formula & system & method & remark & result \\
\hline
a free-standing (210) film of 8 cation layers cut from antipolar orthorhombic (Pbca) HfO2 & indexed on a 10.0 × 5.2 × 5.0 Å cell, with 6 H2O taken up on each face per 73 Å² cell & r2SCAN+rVV10 & not checked against measurements & average bond length of 3-fold coordinated surface O 2.09 Å; Bader partial charge averaged over surface oxygen atoms bridging 3 cations -1.31 e; mean OH–cation bond distance for surface OH with 1 cation neighbour 2.09 Å; mean Bader charge of surface μ_1-OH -0.68 e; average M–OH bond length for surface OH coordinated to 2 cations 2.16 Å; Bader group charge averaged over surface OH species with 2-fold cation coordination -0.69 e \\
antipolar o-ZrO2 (001) film (Pbca, freestanding, 6 cation layers thick) & indices w.r.t. 10.1×5.3×5.1 Å cell, O swapped for 2 F on both sides, 2× per side per 53 Å² & r2SCAN+rVV10 & not checked against measurements & average bond length of 3-fold coordinated surface O 2.11 Å; Bader partial charge averaged over surface oxygen atoms bridging 3 cations -1.32 e; average bond length of 4-fold coordinated surface O 2.21 Å; Bader partial charge averaged over surface oxygen atoms bridging 4 cations -1.35 e \\
isolated slab with 8 metal-atom layers built from bulk P21/c Hf0.5Zr0.5O2 in the (011) orientation & Hf/Zr on alternate atomic planes, both surfaces substituted, each with 1 × (3 O → 2 N) per 38 Å² cell & r2SCAN+rVV10 & not checked against measurements & ⟨M–O⟩ bond length of 3-coordinated O at the higher-vacuum-level termination 2.15 Å; average net Bader charge of O with 3 cation neighbors at the face with the higher E_vac -1.35 e \\